Simulation summary

1. CrFeSb (F-43m, #216): r2SCAN electrons per atom (filled shells, Sb 5p) 3.9, band centre from the Fermi level (filled shells, Sb 5p) -3.81 eV
2. Sr<sub>2</sub>PdPt<sub>4</sub>Ge<sub>3</sub> (P-4m2, #115): r2SCAN electrons per atom (filled shells, Pd 4d) 9.4, band centre from the Fermi level (filled shells, Pd 4d) -2.64 eV, electrons per atom (filled shells, Pt 5d) 9.1, band centre from the Fermi level (filled shells, Pt 5d) -3.57 eV, electrons per atom (filled shells, Ge 4s) 1.6, band centre from the Fermi level (filled shells, Ge 4s) -9.09 eV
3. ScPd4Sn (C2/m): r2SCAN electrons per atom (filled shells, Sn 5p) 2.8, band centre from the Fermi level (filled shells, Sn 5p) -3.75 eV
4. YAuSn (P63mc): r2SCAN electrons per atom (filled shells, Sn 5p) 3.2, band centre from the Fermi level (filled shells, Sn 5p) -3.31 eV
5. Pt<sub>4</sub>ZnSi<sub>3</sub> (Pm, #6): r2SCAN electrons per atom (filled shells, Pt 5d) 9.0, band centre from the Fermi level (filled shells, Pt 5d) -4.39 eV, electrons per atom (filled shells, Zn 3d) 10, band centre from the Fermi level (filled shells, Zn 3d) -7.35 eV, electrons per atom (filled shells, Si 3p) 2.8, band centre from the Fermi level (filled shells, Si 3p) -4.78 eV
6. Hf3Cu2In3 (P-62m): r2SCAN electrons per atom (filled shells, In 5p) 2.4, band centre from the Fermi level (filled shells, In 5p) -3.07 eV
7. Sr<sub>4</sub>Rh<sub>9</sub>Ga<sub>5</sub> (R-3m, #166): r2SCAN electrons per atom (filled shells, Rh 4d) 8.5, band centre from the Fermi level (filled shells, Rh 4d) -1.98 eV, electrons per atom (filled shells, Ga 4s) 1.2, band centre from the Fermi level (filled shells, Ga 4s) -6.78 eV, electrons per atom (filled shells, Ga 4p) 2.1, band centre from the Fermi level (filled shells, Ga 4p) -3.02 eV
8. AcMgIO<sub>6</sub> (P312, #149): r2SCAN electrons per atom (filled shells, Ac 6d) 1.0, band centre from the valence band top (filled shells, Ac 6d) -2.65 eV, electrons per atom (filled shells, Ac 5f) 0.4, band centre from the valence band top (filled shells, Ac 5f) -1.97 eV, electrons per atom (filled shells, I 5p) 1.4, band centre from the valence band top (filled shells, I 5p) -5.59 eV
9. AlGeBr<sub>5</sub> (Cc, #9): r²SCAN+rVV10 electrons per atom (filled shells, Al 3p) 1.5, electrons per atom (filled shells, Ge 4s) 1.9, band centre from the valence band top (filled shells, Ge 4s) -5.97 eV, electrons per atom (filled shells, Ge 4p) 1.7, electrons per atom (filled shells, Br 4p) 5.3, band centre from the valence band top (filled shells, Br 4p) -1.99 eV
10. Sr<sub>3</sub>WN<sub>4</sub> (C2/c, #15): r2SCAN electrons per atom (filled shells, W 5d) 3.6, band centre from the valence band top (filled shells, W 5d) -2.97 eV, electrons per atom (filled shells, N 2p) 4.4, band centre from the valence band top (filled shells, N 2p) -1.57 eV
11. MoRh<sub>7</sub> (Fm-3m, #225): r2SCAN electrons per atom (filled shells, Mo 4d) 5.0, band centre from the Fermi level (filled shells, Mo 4d) -3.37 eV, electrons per atom (filled shells, Rh 4d) 8.1, band centre from the Fermi level (filled shells, Rh 4d) -3.22 eV
12. Ca<sub>5</sub>AgZn<sub>4</sub> (P4/mmm, #123): r2SCAN electrons per atom (filled shells, Ag 4d) 9.9, band centre from the Fermi level (filled shells, Ag 4d) -5.04 eV, electrons per atom (filled shells, Zn 3d) 10, band centre from the Fermi level (filled shells, Zn 3d) -7.16 eV
13. La<sub>2</sub>Ag<sub>3</sub>Zn<sub>4</sub>Al (P-4m2, #115): r2SCAN electrons per atom (filled shells, Zn 3d) 10, band centre from the Fermi level (filled shells, Zn 3d) -7.41 eV, electrons per atom (filled shells, Al 3p) 2.9, band centre from the Fermi level (filled shells, Al 3p) -2.42 eV
14. SrPt<sub>2</sub>InSb (P2<sub>1</sub>/m, #11): r2SCAN electrons per atom (filled shells, Pt 5d) 9.2, band centre from the Fermi level (filled shells, Pt 5d) -3.34 eV, electrons per atom (filled shells, In 5s) 1.3, band centre from the Fermi level (filled shells, In 5s) -5.74 eV, electrons per atom (filled shells, In 5p) 2.2, band centre from the Fermi level (filled shells, In 5p) -3.03 eV
15. Li3Rh2Ga3 (R3m): r2SCAN electrons per atom (filled shells, Rh 4d) 8.5, band centre from the Fermi level (filled shells, Rh 4d) -2.50 eV, electrons per atom (filled shells, Ga 4s) 1.2, band centre from the Fermi level (filled shells, Ga 4s) -6.89 eV, electrons per atom (filled shells, Ga 4p) 2.3, band centre from the Fermi level (filled shells, Ga 4p) -3.15 eV
16. LaAg<sub>3</sub>S<sub>3</sub> (R-3, #148): r2SCAN electrons per atom (filled shells, Ag 4d) 9.8, band centre from the valence band top (filled shells, Ag 4d) -3.26 eV, electrons per atom (filled shells, La 5d) 1.9, electrons per atom (filled shells, La 4f) 0.2, band centre from the valence band top (filled shells, La 4f) -1.21 eV, electrons per atom (filled shells, S 3p) 4.9
17. In2AlCrTe6 (C2/c): r²SCAN+rVV10 electrons per atom (filled shells, Te 5s) 1.7, band centre from the valence band top (filled shells, Te 5s) -11.29 eV, electrons per atom (filled shells, Te 5p) 4.4, band centre from the valence band top (filled shells, Te 5p) -2.72 eV
18. NpO<sub>2</sub>(IO<sub>3</sub>) (Pna2<sub>1</sub>, #33): r2SCAN electrons per atom (filled shells, O 2p) 4.6, band centre from the valence band top (filled shells, O 2p) -3.56 eV
19. Mn<sub>4</sub>Pd<sub>5</sub>Pt (C2/m, #12): r2SCAN electrons per atom (filled shells, Mn 3d) 5.4, band centre from the Fermi level (filled shells, Mn 3d) -3.19 eV, electrons per atom (filled shells, Pd 4d) 9.4, band centre from the Fermi level (filled shells, Pd 4d) -2.92 eV, electrons per atom (filled shells, Pt 5d) 9.2, band centre from the Fermi level (filled shells, Pt 5d) -3.15 eV
20. Nd<sub>3</sub>Ni<sub>2</sub>Sn<sub>7</sub> (Cmmm, #65): r2SCAN electrons per atom (filled shells, Nd 5d) 2.3, band centre from the Fermi level (filled shells, Nd 5d) -2.42 eV, electrons per atom (filled shells, Ni 3d) 9.0, band centre from the Fermi level (filled shells, Ni 3d) -2.23 eV, electrons per atom (filled shells, Sn 5s) 1.4, band centre from the Fermi level (filled shells, Sn 5s) -7.62 eV
21. Ag<sub>4</sub>Ga<sub>2</sub>Al (P-1, #2): r2SCAN electrons per atom (filled shells, Ag 4d) 9.8, band centre from the Fermi level (filled shells, Ag 4d) -5.45 eV, electrons per atom (filled shells, Ga 4s) 1.3, band centre from the Fermi level (filled shells, Ga 4s) -6.28 eV, electrons per atom (filled shells, Ga 4p) 2.4, band centre from the Fermi level (filled shells, Ga 4p) -3.84 eV
22. Hf2Ru5GaSi2 (P4/mbm): r2SCAN electrons per atom (filled shells, Ga 4p) 2.2, band centre from the Fermi level (filled shells, Ga 4p) -3.25 eV, electrons per atom (filled shells, Si 3p) 2.6, band centre from the Fermi level (filled shells, Si 3p) -4.68 eV
23. LaBi7Ti6O24 (P1): r2SCAN electrons per atom (filled shells, La 5d) 1.1, band centre from the valence band top (filled shells, La 5d) -2.97 eV, electrons per atom (filled shells, La 4f) 0.2, band centre from the valence band top (filled shells, La 4f) -1.90 eV, electrons per atom (filled shells, Bi 6s) 1.8, band centre from the valence band top (filled shells, Bi 6s) -8.10 eV
24. Ra<sub>2</sub>Zn<sub>2</sub>Sb<sub>2</sub>O (P6<sub>3</sub>/mmc, #194): r²SCAN+rVV10 electrons per atom (filled shells, Zn 3d) 10, band centre from the valence band top (filled shells, Zn 3d) -7.04 eV, electrons per atom (filled shells, Sb 5s) 1.8, band centre from the valence band top (filled shells, Sb 5s) -8.76 eV, electrons per atom (filled shells, Sb 5p) 4.7, band centre from the valence band top (filled shells, Sb 5p) -1.77 eV
25. NiCoSe<sub>4</sub> (C2/m, #12): r²SCAN+rVV10 electrons per atom (filled shells, Ni 3d) 8.6, band centre from the Fermi level (filled shells, Ni 3d) -2.70 eV, electrons per atom (filled shells, Co 3d) 7.7, band centre from the Fermi level (filled shells, Co 3d) -1.74 eV, electrons per atom (filled shells, Se 4p) 4.3, band centre from the Fermi level (filled shells, Se 4p) -3.54 eV
26. Gd<sub>3</sub>Y<sub>5</sub>O<sub>12</sub> (P1, #1): r2SCAN electrons per atom (filled shells, O 2p) 4.9, band centre from the valence band top (filled shells, O 2p) -1.52 eV
27. YCoZn (Pnma, #62): r2SCAN electrons per atom (filled shells, Y 4d) 2.4, band centre from the Fermi level (filled shells, Y 4d) -2.00 eV, electrons per atom (filled shells, Co 3d) 7.9, band centre from the Fermi level (filled shells, Co 3d) -1.90 eV, electrons per atom (filled shells, Zn 3d) 9.9, band centre from the Fermi level (filled shells, Zn 3d) -7.22 eV
28. CsTlHgTe<sub>2</sub> (P2/c, #13): r²SCAN+rVV10 electrons per atom (filled shells, Cs 5p) 6.0, band centre from the valence band top (filled shells, Cs 5p) -8.89 eV, electrons per atom (filled shells, Tl 6s) 1.9, band centre from the valence band top (filled shells, Tl 6s) -5.03 eV, electrons per atom (filled shells, Tl 6p) 1.4, electrons per atom (filled shells, Hg 5d) 9.9
29. Sc<sub>3</sub>MgN (C2/m, #12): r2SCAN electrons per atom (filled shells, Sc 3d) 1.8, band centre from the Fermi level (filled shells, Sc 3d) -1.55 eV, electrons per atom (filled shells, N 2p) 4.2, band centre from the Fermi level (filled shells, N 2p) -4.27 eV
30. LaAgInGa<sub>2</sub> (I-4m2, #119): r2SCAN electrons per atom (filled shells, La 5d) 2.1, band centre from the Fermi level (filled shells, La 5d) -2.18 eV, electrons per atom (filled shells, La 4f) 0.1, band centre from the Fermi level (filled shells, La 4f) -1.56 eV, electrons per atom (filled shells, Ag 4d) 9.7, band centre from the Fermi level (filled shells, Ag 4d) -5.19 eV
31. C<sub>7</sub>H<sub>12</sub>N<sub>12</sub>O<sub>4</sub>S (P-1, #2): r²SCAN+rVV10 electrons per atom (filled shells, N 2p) 3.1, band centre from the valence band top (filled shells, N 2p) -5.09 eV, electrons per atom (filled shells, S 3p) 2.7, band centre from the valence band top (filled shells, S 3p) -4.17 eV
32. Ba2CuAu6Si (R-3m): r2SCAN electrons per atom (filled shells, Si 3p) 3.3, band centre from the Fermi level (filled shells, Si 3p) -4.27 eV